Computed values

Calculations on Li2SO4·H2O (P2_1) with r²SCAN, static, by perturbation theory yield a static SHG d_max (parallel polarizations) of 0.26 pm/V and a powder average of the second-order non-linear coefficient d at zero frequency of 0.19 pm/V.
With the static χ⁽²⁾, static, by perturbation theory, we obtain for Li5Ti3Ge2B5O20 (Cmcm) a static SHG d_max (parallel polarizations) of 0.00 pm/V and a powder average of the second-order non-linear coefficient d at zero frequency of 0.00 pm/V.